DFT results

According to HISS+SOC, Ba2Al3InO8 (P3) (remark: doubtful: it includes the strain energy of another functional's geometry) has an enthalpy of mixing ΔH_mix from the P6322 end members BaAl₂O₄ and BaIn₂O₄ of 6.949 meV atom⁻¹.
According to HSE, Ba2AlIn3O8 (P3) (remark: doubtful: it includes the strain energy of another functional's geometry) has an enthalpy of mixing ΔH_mix from the P6322 end members BaAl₂O₄ and BaIn₂O₄ of 11.95 meV atom⁻¹.